[DFT-r2SCAN] Ga4NiY (Cmcm, no. 63): bulk resistivity at room temperature = 22 μΩ cm
[DFT-r2SCAN] tetragonal pentamolybdenum trisilicide (I4/mcm, no. 140): bulk resistivity at room temperature = 44 μΩ cm [experiment: resistivity 45.9 μΩ cm (tetragonal T1)]
[DFT-PBEsol] NiCo5 (P-62m, no. 189): bulk resistivity at room temperature = 3 μΩ cm
[DFT-r2SCAN] Tb2PtAl6Si4 (R-3m): bulk resistivity at room temperature = 16 μΩ cm
[DFT-r2SCAN] ZrNi2Sb (P63/mmc, no. 194): bulk resistivity at room temperature = 56 μΩ cm
[PBEsol with spin–orbit coupling] Ti2Ir3In2 (R-3m): bulk resistivity at room temperature = 24 μΩ cm
[DFT-r2SCAN] PdLa (Cmcm, no. 63): bulk resistivity at room temperature = 23 μΩ cm
[DFT-r2SCAN] BaIr2GaAs (I4mm): bulk resistivity at room temperature = 25 μΩ cm